DFT results

We ran LDA on Mg2HfBiO6 (R3) (+1.2% biaxial strain in the (0001) plane) and found that its DOS within ~0.2 eV of E<sub>F</sub> is 0.482 states/eV per atom.